| Compound | Symmetry | Case | Functional | Remark | Formation energy [eV] |
|---|---|---|---|---|---|
| ordered NbAs0.25P0.75 | Pc, #7 | neutral P-site vacancy (site 2 of 3), relative to the pure elements, supercell of 32 atoms | optPBE-vdW | doubtful: it includes the strain energy of another functional's geometry | 4.25 |
| CHf3N4Zr2 | R3m, #160 | neutral C antisite on the N site (site 2 of 4), relative to the pure elements, supercell of 30 atoms | r2SCAN+D3(BJ)-ATM | - | 1.53 |